SnInBiTe4, 2D slab | DFT (LDA) (remark: doubtful) | ionization energy 5.3 eV
SnMoS4, sheet, +3.2% biaxial strain in its plane | hybrid DFT (HSE06) | ionization energy 6.4 eV
NbSe2Cl2, 2D slab | HLE17 | ionization energy 6.9 eV
ordered GeSe0.5Te0.5, 2D slab | N12-SX (remark: doubtful: it relaxed to a cell whose proportions differ from the given one's by over 8%) | ionization energy 4.4 eV
ordered HfS1.5Se0.5, 2D slab | DFT (PBEsol) | ionization energy 5.9 eV
GeSb2Se4, 2D slab | DFT (LDA) (remark: doubtful) | ionization energy 5.0 eV
ordered HfSe0.75Te1.25, 2D slab | DFT (r2SCAN) | ionization energy 4.9 eV
AgSb2BiSe6, sheet | revTPSS (remark: doubtful) | ionization energy 5.5 eV
Sb2SeS2, 2D slab, +1.5% biaxial strain in its plane | DFT (PBEsol) | ionization energy 5.2 eV
Sn2SeTe, sheet, +2% biaxial strain in its plane | hybrid DFT (HSE06) | ionization energy 4.8 eV
ordered GeS1.5Se0.5, 2D slab, on the lattice of Sn2S3Se | DFT (r2SCAN) | ionization energy 6.8 eV
InGa2TeSe2, 2D slab, +3% uniaxial strain in its plane, at right angles to a shortest lattice vector | HSE06@PBE (remark: doubtful) | ionization energy 5.6 eV
Sc2Sb2STe5, 2D slab | DFT (LDA) (remark: doubtful) | ionization energy 5.2 eV
indium monotelluride, 2D slab | DFT (LDA) | ionization energy 5.7 eV
ordered Hf0.8Zr0.2Se2, 2D slab, +3% biaxial strain in its plane | DFT (PBEsol) | ionization energy 5.8 eV
ordered SnSe0.75Te0.25, 2D slab, +2.25% biaxial strain in its plane | DFT (PBEsol) | ionization energy 4.4 eV
WMoS3Te, 2D slab, +3.2% biaxial strain in its plane | DFT (r2SCAN) (remark: doubtful) | ionization energy 5.8 eV
GeBiSbTe4, 2D slab | HSEsol (remark: doubtful) | ionization energy 5.5 eV
vanadium(III) chloride, 2D slab | DFT (r2SCAN) | ionization energy 6.6 eV
ZrSSe, 2D slab | DFT (r2SCAN) (remark: doubtful) | ionization energy 6.8 eV
Bi2Sb2STe5, 2D slab | DFT (r2SCAN) | ionization energy 5.2 eV
B2NSb, 2D slab | LAK | ionization energy 4.6 eV
SnS2, sheet | DFT (PBEsol) | ionization energy 6.7 eV
GST124, 2D slab, +2% uniaxial strain along a shortest lattice vector, other dimensions held | HSE06@PBE (remark: doubtful) | ionization energy 5.3 eV
GaB3N2P2, sheet, +1% uniaxial strain in its plane, at right angles to a shortest lattice vector | DFT (PBEsol) | ionization energy 5.1 eV
HfSn2S6, 2D slab | SCAN | ionization energy 7.0 eV
magnesium chloride, 2D slab | DFT (r2SCAN) | ionization energy 8.6 eV
ordered PbSe0.5Te0.5, 2D slab, on the lattice of Sn2SeTe | sX-LDA (remark: doubtful) | ionization energy 4.5 eV
chromium(III) oxychloride, 2D slab | DFT (PBEsol) | ionization energy 5.5 eV
BiOI, sheet, +1.5% biaxial strain in its plane | HSE06@PBE | ionization energy 7.0 eV
cadmium iodide, 2D slab | DFT (LDA) | ionization energy 6.4 eV
ordered W0.5Mo0.5O3, 2D slab | DFT (r2SCAN) (remark: doubtful) | ionization energy 9.1 eV